Simulation summary

formula; symmetry; case; method; result
orthorhombic iridium(III) sulfide (001); No. 60; terminated by a half-occupied layer of S over S and Ir, from the bulk band edges; r²SCAN; CBM depth below vacuum 4.96 eV
monoclinic Ca5SrS6; No. 12; point defect N_S, Wyckoff 8j, x = 0.24, y = 0.33, z = 0.75; r2SCAN with HSE06 band edges; 300 K emission peak width (FWHM) for capture of a CBM electron by the 0 charge state 0.49 eV
stannite SnCdCu2Te4 (101); -; terminated by a half-occupied layer of Cd over Te, from the bulk band edges; r2SCAN+rVV10; CBM depth below vacuum 4.64 eV
orthorhombic RuNbB (001); No. 51; terminated by B over 2 Ru; r²SCAN; azimuthally averaged tensile surface stress 2.3 N/m